First-principles data

Task: estimate the r²SCAN+rVV10 result for GaN(0001), with OH on three in four of the top Ga atoms and H2O on the rest, after adsorbing 7.6 HCl per nm² (1.05 nm² cell) (remark: a rebuilt layer, which a real surface needn't reach; from a provisional projection; the polar slab has an unscreened field; the starting surface has a lower form).
Answer: average N-Ga back-bond ICOHP before surface modification (bonds that stay intact, surface N that receives 1 added H) -5.79 eV and ICOHP_avg,after of retained N–Ga back bonds for surface N coordinated by 1 added H -5.64 eV